Computed values

* F6NaRh (R-3): SevenNet-0 (machine-learned potential) min. optical phonon freq. at Γ (imag. as negative) -74.08 1/cm
* MgZn2Se3 (Imm2): r2SCAN cell volume per atom 23.9 Å³/atom
* RbN3 (P4/mmm): r2SCAN cell volume per atom 19.5 Å³/atom
* TaTi2SiC4 (P3m1), at 4.5 GPa: HSE12s calculated E$_g$ 0.00 eV